Within PBEsol, the band of the Si-O stretch of OH bonded to Si (one mode per cell) at the reacting site after the step La-O-H* + Hf(NMe2)4 → La-O-Hf(NMe2)3* + HNMe2 (earlier: LaCp3 binds at O-H and loses Cp as CpH, then H2O replaces the grafted group's Cp with OH, releasing CpH (twice)) on (101) surface of α-cristobalite SiO2 with 4.9 Q³ silanols/nm² (1.6 nm² surface cell) (remark: such values missed their lab check in r2SCAN+rVV10; another conformer than in r2SCAN+rVV10; other bonds also changed, which the equation doesn't show; the product may have lower forms) is found to have a ν̃_harm of 881 cm^-1.
Within rev-vdW-DF2, an ordered monolayer of the phosphonic acid C2H7O3P (R-PO(OH)2 → RPO3H* + H*, R = ethyl, H* on a surface anion) on bare rutile SnO2(110) (4.66 molecules per nm², 2 per cell) (remark: sensitive to the slab's thickness; not every molecule is bonded to the surface) is found to have an average number of bonds formed with the substrate of 1 per molecule and an average adsorbate–substrate bond length d(O–Sn) of 2.11 Å.
Within HSE06 on r2SCAN geometries, an O atom (bonded to 1 In and 3 Zn; 3.94 Å from the defect) at an O vacancy (charge 0; the missing O was bonded to 2 In and 1 Zn; nearest metals Zn at 1.2 Å, In at 1.9 Å, In at 2.1 Å, Zn at 3.2 Å and Zn at 3.4 Å) in amorphous In-Zn-O with In:Zn = 1:3 (remark: such values missed their lab check; a learned potential made the glass; the sign means little, as η is near 1) is found to have a ¹⁷O quadrupolar coupling constant C_Q of -3.04 MHz.
Within HSE06, carbon replacing oxygen paired with yttrium replacing zirconium in monoclinic zirconium dioxide (charge +2, spin 1/2, on the O site with 3 Zr at a mean 2.09 Å, about C1 symmetry, nucleus: Zr with 6 O at 2.07 to 2.24 Å and 1 C at 2.31 Å, 2.31 Å from the atom with the most spin) is found to have a f-projected spin magnetization within the atom's PAW sphere of 0.002 electrons.
SiH3CH3* → CH3* + SiH3* on C54-TiSi2(111) (Si-terminated) with 8.8 Si/nm² preadsorbed (supercell area of 1.36 nm²) was studied in harmonic transition-state theory on RPBE//rev-vdW-DF2 (remark: the reactant is unbound in this method, so this means little), where its log10 kf(200 °C) in s⁻¹ equals -7.7, its log10 kf(300 °C) in s⁻¹ equals -4.4 and its log10 kf(400 °C) in s⁻¹ equals -2.0.
gaseous Co(CO)2(NO) (name: dicarbonyl(nitrosyl)cobalt) was studied in binary-encounter-Bethe (BEB) theory on G0W0 levels//ωB97X-D3(BJ) (remark: not checked against measurements; spin-contaminated), where its electron-impact total ionization cross section (TICS) at 70 eV equals 12.7 Å², its electron-impact total ionization cross section (TICS) at 100 eV equals 13.2 Å², its electron-impact total ionization cross section (TICS) at 200 eV equals 11.8 Å², its electron-impact total ionization cross section (TICS) at 500 eV equals 7.77 Å² and its electron-impact total ionization cross section (TICS) at 1000 eV equals 4.95 Å².
Within DD-PBE0 on HSE06 geometries, titanium replacing hafnium paired with an oxygen vacancy in ferroelectric orthorhombic hafnia (charge +1, spin 1/2, on the O site with 4 Hf at a mean 2.18 Å, about C1 symmetry, nucleus: O with 3 Hf at 2.03 to 2.13 Å, 2.99 Å from the atom with the most spin) (remark: the electron may be partly the host's own) is found to have a ¹⁷O Fermi contact term of -3.16 MHz, a ¹⁷O dipolar hyperfine coupling T (A∥ = a_iso + 2T) of -0.81 MHz, an e²qQ/h for ¹⁷O of 1.69 MHz and a spin-up minus spin-down electron count in the atom's Voronoi cell of 0.006 electrons.
Within r2SCAN+rVV10, platinum replacing germanium in cristobalite-like germanium diselenide (I-42d) is found to have a nearest-neighbor Pt-Se distance (charge state -3) of 2.46 Å, a distance of the Pt atom from the lattice site, charge -3 of 0.61 Å, a nearest-neighbor Pt-Se distance (charge state -4) of 2.47 Å and a distance of the Pt atom from the lattice site, charge -4 of 0.81 Å.
Within rev-vdW-DF2, subsurface N_i beneath Si/Ti-terminated Ti5Si3(0001) (2.1 N atoms/nm², lowest-energy site 2.15–4.3 Å below the surface) is found to have a maximum displacement of the host atoms of 0.10 Å and an energy penalty for host lattice deformation of 0.24 eV.
nickel monoaluminide (Pm-3m) (under uniaxial tension along [210], all other stress components relaxed) was studied in r²SCAN (remark: past the first instability in r2SCAN), where its separation of the neighboring nickel atoms pulled apart most under tensile loading to 30% strain equals 3.793 Å, its separation of the neighboring nickel atoms pulled apart most under tensile loading to 32.5% strain equals 3.848 Å, its separation of the neighboring nickel atoms pulled apart most under tensile loading to 35% strain equals 3.904 Å, its separation of the neighboring nickel atoms pulled apart most under tensile loading to 37.5% strain equals 3.956 Å, its separation of the neighboring nickel atoms pulled apart most under tensile loading to 40% strain equals 4.010 Å and its separation of the neighboring nickel atoms pulled apart most under tensile loading to 42.5% strain equals 4.060 Å.
the conversion of adsorbed CH3CH(CH3)OH to adsorbed CH3C(CH3)OH plus adsorbed hydrogen on Ru(0001) covered beforehand by 2.9 TMM per nm² (1.02 nm² cell, tmm: trimethylenemethane) was studied in r2SCAN+rVV10//rev-vdW-DF2 (remark: the same calculation in rev-vdW-DF2 missed its lab check on clean surfaces' barriers; it binds differently on the clean surface), where its transition-state destabilisation relative to the clean surface, both energies referenced to the gas (positive = less stable) equals 1.05 eV.
The band of the torsion of OH bonded to Si (2 modes per cell) at the reacting site before the step O-H* + MoO2Cl2 → O-MoO2Cl* + HCl on Si(111), with one OH on each top Si atom (1.2 nm² cell) was studied in r2SCAN+rVV10 (remark: an idealized termination; less sure, as it couples to atoms that were held), where its intensity-weighted average harmonic wavenumber equals 329 cm^-1 and its harmonic vibrational frequency upon H-to-D isotopic substitution equals 256 cm^-1.
Within r²SCAN, fluorine substituting for oxygen in amorphous indium zinc oxide with In:Zn = 1:1 (charge state +1, fluoride ion, bond lengths F–Zn 2.06 Å, F–In 2.23 and 2.26 Å) (remark: a learned potential made the glass) is found to have a highest defect-mode frequency in the harmonic, fixed-host approximation of 364 cm^-1 and a Bader charge of that F of -0.80 e.
Within r2SCAN+rVV10, an unsupported 6-cation-layer (010) slab cleaved from ferroelectric o-ZrO2 (Pca21) (c-polar, clean 2×1 slab cell, 1 Si substituting Zr per 54 Å² cell, dopants mid-film) (remark: not checked against measurements) is found to have an average bond-vector change from doping in the 1-from-surface cation layer, both-face mean of 0.12 Å, an average bond-vector change from doping in the 2-from-surface cation layer, both-face mean of 0.24 Å and an average bond-vector change from doping in the 3-from-surface cation layer, both-face mean of 0.45 Å.
A Cl atom (in Cl2Ga; bonded to Ga, and to Ir of the surface) of reacted GaCl3 (split into Cl2Ga (on Ir) and Cl (on Ir)) on (2×2) phase of fcc-site O on Ir(111) at 1/4 ML coverage (areal coverage of 0.98 per square nanometer) was studied in PBEsol ΔSCF on r2SCAN+rVV10 geometries (remark: its lab check passed, but had no case like this; other products may be lower), where its Cl 2p3/2 binding energy (referenced to the Fermi level, calibrated to one measured line) equals 198.17 eV.
Within HSE06 on r2SCAN geometries, an O atom (bonded to 2 Ga and 1 Zn; 3.28 Å from the defect) at an O vacancy holding one H (charge -1; as H on metal; the missing O was bonded to 2 In, 1 Ga and 1 Zn; nearest metals Zn at 2.0 Å, In at 2.2 Å, In at 2.3 Å, Ga at 2.5 Å and Ga at 3.3 Å) in amorphous In-Ga-Zn oxide (In:Ga:Zn = 4:1:1) (remark: such values missed their lab check; a learned potential made the glass; it may ionize in a larger cell; metals trap two of the electrons, and in HSE06 such forms are almost never as stable as charge +1) is found to have a ¹⁷O quadrupolar coupling constant C_Q of 5.31 MHz.
The reaction Si-Si + CH3OH → Si-OCH3 + H-Si of one molecule with one Si-Si bond in hydrogenated amorphous silicon-carbon alloy (a-SiC:H) with 42 at.% H (model composition Si40C44H60) (at one 2.4 Å Si–Si bond chosen for both a low-energy transition state and a low-energy product, with the attacked Si bonded to 3 C and 1 Si and the leaving Si bonded to 3 C and 1 Si at 96°, 101° and 118° to the bond) was studied in r2SCAN on r2SCAN+rVV10 geometries (remark: barely checked against measurements; the glass is a bond-switching model; probably about 0.2 eV too low, to judge by coupled cluster on molecules), where its ETS (vs. free gas + empty glass) equals 1.58 eV and its ETS − E(lowest state of the molecule beside the bond) equals 1.69 eV.
Within harmonic transition-state theory on optB88-vdW//rev-vdW-DF2, the decomposition of surface-bound MoOCl3 to surface-bound MoOCl2 and Cl on Mo(110) with 10.7 coadsorbed Si atoms per nm² (supercell area of 1.12 nm²) (remark: the same calculation in rev-vdW-DF2 missed its lab check on clean surfaces' barriers; may be too fast, as any rise to the separated fragments isn't counted) is found to have a log10 of the reactive sticking probability at 300 °C of 0.0.
solid Tb(bipy)(hfac)3 (type: molecular crystal, space group: P-1, Z (primitive): 4, model: ordered (actual crystal disordered)) was studied in rev-vdW-DF2, where its average terbium–oxygen bond length equals 2.354 Å, its average terbium–nitrogen bond length equals 2.516 Å, its shortest intermolecular fluorine–hydrogen contact distance equals 2.38 Å, its shortest intermolecular fluorine–carbon contact distance equals 3.01 Å, its shortest intermolecular nitrogen–carbon contact distance equals 3.24 Å and its shortest intermolecular terbium–fluorine contact distance equals 4.25 Å.
Within HSEsol, cadmium replacing gallium paired with silicon replacing gallium in wurtzite gallium nitride (most stable configuration of each charge state) (remark: not checked against measurements) is found to have a lowest principal elastic dipole moment at charge 0 (positive sign: defect expands the lattice) of 2.6 eV, an intermediate principal elastic dipole component, charge 0 (sign convention: positive = expansive) of 2.9 eV and a highest principal component of the elastic dipole tensor, P_max (charge state 0, positive for expansion of the host) of 5.0 eV.
Within rev-vdW-DF2, H_ad on the Al-terminated RuAl(100) slab already bearing 6.5 CH3 adsorbates per nm² (supercell area of 1.07 nm²) is found to have a net atoms-in-molecules (AIM) charge of the adsorbate of -0.38 e, a ΔΦ_ads of -0.03 eV and a highest harmonic vibrational frequency of the adsorbate of 1829 cm^-1.
Within RPBE-D3//r2SCAN+rVV10, acetic acid adsorbed on Ge(100)-(2×1), with one SH and one H on each dimer, and every SH on the same side of the row (adsorbed as the whole molecule, 0.78 per square nanometre) (remark: not checked against measurements) is found to have an E_slab+ads − E_slab − E_ads,free of -0.52 eV.
Within DD-r2SCAN, Fe on Al's site in wurtzite AlN (P63mc) (net spin 5 μB at charge 0 and 4 μB at charge -1) (remark: such values missed their lab check) is found to have a vertical PL energy, conduction band electron captured by the defect at q = 0 of 1.98 eV, a vertical absorption energy for exciting an electron from the defect at charge -1 to the conduction band of 3.45 eV, an Eem for hole capture at q = -1 (vertical, if radiative) of 3.20 eV and an E_abs for hole photoemission to the valence band from q = 0 (vertical) of 4.66 eV.
Within r2SCAN+rVV10, a shorted metal-ferroelectric-metal structure of Pca2_1 HfO2(111) with Ru(0001) as top and bottom electrodes (6 cation planes thick, hcp Ru strained to fit the film, abrupt single-domain model, polarization counted from cubic fluorite, with 1/2 F added for each outermost cation at its top interface, polarized away from the top interface, at the interface that the polarization points toward) (remark: not checked against measurements) is found to have a d(outermost film cations–first electrode plane) of 2.82 Å, a rumpling of the electrode's first atomic plane of 0.16 Å, a total Bader charge in the interface-side half of the electrode slab of -0.66 e/nm², an average Bader charge per O atom in the film's outermost O layer of -1.27 e and a greatest out-of-plane protrusion of the film's O atoms past its interfacial cation layer of 0.80 Å.